Calculated properties

Task: estimate the SevenNet-l3i5 (machine-learned potential) result for BCsF2H2 (space group No. 115) (Pmm2 order with 67% unlike pairs).
Answer: arithmetic mean of the Voigt and Reuss shear moduli 4.20 GPa, E_Hill 10.75 GPa, highest phonon frequency at q = 0 for the cell used in the calculation 2142 cm^-1, relative energy vs. Imm2 ordering 2.694 meV/atom, isotropic Poisson ratio (VRH) 0.279 and longitudinal sound velocity v_l (polycrystalline) 2.289 km s⁻¹

Task: estimate the DFT-PBEsol result for AsSnTe3 (space group No. 11).
Answer: ΔE_f -0.1 eV atom⁻¹

Q: What does TASK give for CuGdSTe (space group No. 166)?
A: The magnetic moment per atom is 1.8 μ_B/atom.

Task: estimate the HSEsol result for ZnCu2In2S5 (space group P1).
Answer: calculated direct gap E_g,dir 0.913 eV